compound & symmetry & system & functional & electronic DOS in a window of about ±0.2 eV centered on the Fermi energy [states/eV per atom] \\
\hline
V7Cu & I4/mmm & - & DFT-PBEsol & 1.179 \\
NiSi$_{2}$P$_{3}$ & #44 & +3% uniaxial strain along [001] & rMS-RPBEl & 0.197 \\